bare wurtzite ZnO(10-10), reaction H2 → H* + H* (dissociative adsorption), 1.34 nm² surface cell by rev-vdW-DF2//r²SCAN+rVV10 (remark: r2SCAN+rVV10 missed its lab check on barriers; a product with both H on O may be much lower) → reverse barrier 0.37 eV
hydroxylated α-cristobalite SiO2(101) with 4.9 single silanols per nm², etch step (*O)3Si(OH) + HF(g) + NH3(g) → (*O)2SiF(OH) + *OH + NH3(g) (HF breaking the Si-O back bond, with NH3 as the proton's relay), surface unit cell of 1.63 nm² by rev-vdW-DF2//r²SCAN+rVV10 (remark: r2SCAN+rVV10 missed its lab check on barriers; a barrierless path may exist; a higher saddle may lie on the way; the product is barely a minimum; the saddle covers only a later part of the step; the saddle covers only part of the step) → reverse barrier (from the adsorbed products) 0.00 eV
(100)-(2×1) Si0.5Ge0.5 with one Cl on each dimer atom, etch step (*Ge)2SiCl2 + Cl(g) → (*Ge)SiCl3 + *Ge• (Cl• breaking the Si-Ge back bond, from the Si side; once the site has reacted with 1 Cl2), initial first coordination shell of one Si: Cl at 2.03, 2.09 Å and Ge at 2.37, 2.43 Å, in-plane cell area 1.22 nm² by r²SCAN+rVV10 (remark: this method missed its lab check on barriers; a higher saddle may lie on the way; includes the strain of a crowded layer; one random arrangement of the alloy; semilocal DFT tends to lower or remove radicals' barriers; the path was followed in a higher electronic state; the saddle covers only a later part of the step; the saddle covers only part of the step; the saddle may be that of another motion) → reverse barrier 2.34 eV
β-Si3N4(0001) with Cl and NH coverages of 6.0 and 6.0 nm⁻², etch step (*N)2SiCl2 + HF(g) → (*N)SiCl2F + *NH (HF breaking the Si-N back bond; once the site has reacted with 1 HCl; the site also has a dative bond to *NH2), 1.50 nm² supercell by HSE06-D3(BJ)//r²SCAN+rVV10 (remark: r2SCAN+rVV10 missed its lab check on barriers; a barrierless path may exist; includes the relief of any strain from the step before; other bonds change too) → reverse barrier 2.34 eV